{"compound": "Im-3m Ta(110) on Cmcm BaCu4S3(021)", "method": "r²SCAN+rVV10", "shortest film–substrate distance [Å]": 2.40, "dipole potential step across the interface [eV]": 1.20}
{"compound": "Ga(010) on CoSi(110) (FeSi structure)", "method": "r²SCAN+rVV10", "ideal work of separation (W_sep) [J/m^2]": 2.32, "work of adhesion (lesser of the work of separation and twice the metal surface energy) [J/m^2]": 2.32, "wetting angle [degrees]": 41, "interfacial distance [Å]": 1.31}
{"compound": "K0.5Na0.5Ta0.75Nb0.25O3/Ba0.5Pb0.5TiO3 on SrTiO3(001)", "method": "a dielectric-dependent hybrid + spin-orbit coupling", "valence band offset Ev(K₀.₅Na₀.₅Ta₀.₇₅Nb₀.₂₅O₃) − Ev(Ba₀.₅Pb₀.₅TiO₃) [eV]": -1.200, "theoretical Eg(K₀.₅Na₀.₅Ta₀.₇₅Nb₀.₂₅O₃) [eV]": 3.713, "theoretical Eg(Ba₀.₅Pb₀.₅TiO₃) [eV]": 2.465}
{"compound": "ZnSnP₂(110)/AlInP₂(112) [zincblende (110)], lattice match 2", "method": "hybrid DFT (HSE06)", "remark": "not checked against measurements", "valence band offset Ev(ZnSnP₂) − Ev(AlInP₂) [eV]": 0.29, "conduction band offset Ec(ZnSnP₂) − Ec(AlInP₂) [eV]": -0.17}
{"compound": "Ta₂N(101̄0)/Bi₄Si₃O₁₂(100)", "method": "r²SCAN+rVV10 with HSE06 band edges", "remark": "this method failed a lab check: a barrier's change between two metals on one substrate", "p-SBH [eV]": 2.76}
{"compound": "Se_As substitutional defect at the interface between Au(001) and GaAs(001)", "system": "impurity sheet density 0.78×10¹⁴ cm⁻²", "method": "DFT (r2SCAN)", "remark": "an idealized interface; this method failed its lab check on Si and Ge", "change in n-type Schottky barrier height (doped − undoped) [eV]": -0.14}
{"compound": "rhombohedral Al₂O₃(0001) on top of WN(0001)", "method": "r²SCAN+rVV10", "remark": "this method missed its lab check", "normal component of the film's electronic dielectric tensor": 3.09}
{"compound": "amorphous Al₂O₃ with a largely disordered ScSr overlayer, with 7 O/nm² at the interface", "method": "DFT (r2SCAN)", "remark": "a learned potential made the glass", "work function Φ of the detached electrode [eV]": 2.872}
{"compound": "GaSe on HfSSe", "method": "r²SCAN+rVV10", "Eb [meV Å⁻²]": 13.03, "interlayer distance [Å]": 3.527, "interlayer dipole step [eV]": -0.072}
{"compound": "Re on diamond(001)", "method": "DFT (r2SCAN)", "specific interface energy γi [J/m^2]": 4.26}
{"compound": "SrF₂(111) on top of ML WS₂", "method": "r²SCAN+rVV10", "remark": "an idealized interface; this method failed its lab check", "inverse interfacial capacitance density in the optical limit [m²/F]": 8.8, "ΔEOT (frozen ions) [Å]": 3.1}
{"compound": "AgMg(110) on WSi₂(001) (molybdenum disilicide structure)", "method": "r²SCAN+rVV10", "ideal work of separation (W_sep) [J/m^2]": 2.27, "work of adhesion (lesser of the work of separation and twice the metal surface energy) [J/m^2]": 2.18, "wetting angle [degrees]": 0, "interfacial distance [Å]": 2.15}
{"compound": "P63/mmc WS2(0001) on C2/c SrAl4O7(110)", "method": "r²SCAN+rVV10", "separation work [J/m^2]": 0.42, "shortest film–substrate distance [Å]": 2.58, "dipole potential step across the interface [eV]": -0.27}
{"compound": "P4/nmm SmSF(001) on Pm-3m KMgF3(100)", "method": "r²SCAN+rVV10", "separation work [J/m^2]": 0.63, "shortest film–substrate distance [Å]": 2.64, "dipole potential step across the interface [eV]": -0.23}
{"compound": "GaSe(0001) (P6₃/mmc)/Tb₂O₂Te(101)", "method": "r²SCAN+rVV10 with HSE06 band edges", "remark": "4f levels left out", "valence band offset Ev(GaSe) − Ev(Tb₂O₂Te) [eV]": -1.62, "conduction band offset Ec(GaSe) − Ec(Tb₂O₂Te) [eV]": -1.59}
{"compound": "Ni(001) on Pt2Si(101) (ThH2 structure)", "method": "r²SCAN+rVV10", "interfacial distance [Å]": 1.91}